Calculated properties

r²SCAN+rVV10 run on clean Rh(111), surface Rh atom (bonded to 9 Rh, and to Cl and Mo of the adsorbate; 0.1 Å above the adsorbate-free surface's top heavy atom) beside reacted MoOCl4 (split into Cl2MoO (on Rh) and 2 × Cl (on Rh)), adsorbed at an areal density of 1.01/nm² (remark: other products may be lower) finished: minimum Rh–Rh bond length = 2.63 Å, longest Rh–Rh bond length = 2.81 Å, surface–adsorbate Rh–Cl bond length = 2.44 Å, surface–adsorbate Rh–Mo bond length = 2.65 Å